Simulation summary

formula	symmetry	case	method	remark	result
titanium disilicide (TiSi$_2$)	Cmcm, orthorhombic	Ir diffusion via vacancies, on the Ti site, paired with a V_Ti, axes a < c < b, rich limits from the pure elements or spontaneous vacancy formation, competing phases ignored	DFT-r2SCAN	this method missed its lab check; diffusion in real samples may be far faster	activation energy of diffusion with equilibrium vacancies (Ti-rich) 6.61 eV; activation energy of diffusion with equilibrium vacancies (Si-rich) 5.20 eV
HF-induced Si–O bond scission in Si(CH$_3$)F$_2$–OSiH$_3$ (low-k OSG cluster model) in water	-	microsolvated by 3 extra waters, 1 mol/L etchant, associative route	r2SCAN-D4/SMD//B3LYP-D4	this method missed its lab check	Gibbs energy of the product complex relative to the separated reactants (25 °C) 30.8 kJ/mol